Simulation summary

Within r2SCAN+rVV10 with spin-orbit coupling, Ba₂TiTaS₆ [P-3m1] (element: Ti) is found to have a principal EFG component Vzz at Ti of -5.19 10²¹ V/m², an EFG asymmetry parameter η at Ti of 0.00, a ⁴⁹Ti quadrupole coupling constant of 31.02 MHz and a frequency of ⁴⁹Ti's highest NQR line of 6.65 MHz.